methylated a-SiO2 slab modeling SiOCH, bearing 2.8 Si-CH3 groups and 1.4 OH groups per nm², tricarbonyl(2,3-dimethylbutadiene)ruthenium adsorbed on a full inhibitor layer of (dimethylamino)trimethylsilane (bound by SiMe3(NMe2) + H* → SiC3H9* + C2H7N; 0.7 per nm²), in-plane cell area 1.45 nm² by transition-state theory on ωB97M-V//r²SCAN+rVV10 (remark: not checked against measurements; one patch of a glass that a learned potential made; the slab may have a lower form; with estimated vibrations) → log10 k_des (k_des in s⁻¹) for desorption of the intact molecule at 150 °C 11.7, log10 k_des (k_des in s⁻¹) for desorption of the intact molecule at 250 °C 13.0